Computed values

Calculations on barium zirconate (BaZrO3) (space group I4/mcm, #140) (shear strain of +4.5% between the [110] and [001] directions) with PBEsol yield an energy relative to the unstrained cell of 7.744 meV/atom and a shear stress of 3.880 GPa.
With PBEsol, we obtain for MgInSnSb (space group P4mm) (-0.75% uniaxial strain along [001]) an energy relative to the unstrained cell of 0.225 meV/atom and a uniaxial stress, positive in tension of -0.259 GPa.